Calculated properties

formula & space group & case & method & result \\
\hline
SnTe$_{2}$ & P-3m1 & neutral point defect Te$_\text{Sn}$, 27-site supercell & DFT-LDA & density of states within about 0.4 eV of the Fermi level 0.529 states/eV per atom \\
AsCs$_{2}$F$_{6}$Rb & Fm-3m & (110) slab, 13.3-Å-thick slab & PET-MAD-S 1.6+D3(BJ) (machine-learned potential) & surface energy 0.27 J/m² \\